| formula | space group | method | result |
|---|---|---|---|
| Mg₆IrBi₂ | #189 | r2SCAN meta-GGA | B0 49 GPa |
| PbY₂Te₄ | #12 | r2SCAN+rVV10 | magnetic moment 0.0 μB per atom |
| Ti₅C₄N | #166 | linear response in r2SCAN | electron-phonon interaction constant λ 0.39 |
| MoGe2 | Pnma | r2SCAN meta-GGA | shear modulus 125 GPa; Young's modulus (Y) 301 GPa |